We ran PBEsol on rescaled r2SCAN geometries on a single H atom inserted into amorphous Ru<sub>72</sub>B<sub>28</sub> (mean across supercells, equilibrium occupancy θ = 0.5 at the most stable site, ideal H<sub>2</sub> gas) (remark: the same calculation in r2SCAN missed its lab check on diffusion barriers; a learned potential made the glass) and found that its log₁₀[p<sub>gas</sub>(25 °C)/bar] is -1.0, its log₁₀[p<sub>gas</sub>(100 °C)/bar] is 0.5 and its log₁₀[p<sub>gas</sub>(400 °C)/bar] is 3.2. We ran r2SCAN on a single F atom inserted into amorphous Ti<sub>35</sub>Al<sub>15</sub>N<sub>50</sub> (mean across supercells, equilibrium occupancy θ = 0.5 at the most stable site, ideal F<sub>2</sub> gas) (remark: not checked against measurements; a cell of the glass isn't fully settled; a most stable site has a host atom moved to another place, and a lower one may have been missed; a learned potential made the glass) and found that its log₁₀[p<sub>gas</sub>(25 °C)/bar] is -168.5, its log₁₀[p<sub>gas</sub>(100 °C)/bar] is -132.9 and its log₁₀[p<sub>gas</sub>(400 °C)/bar] is -69.8.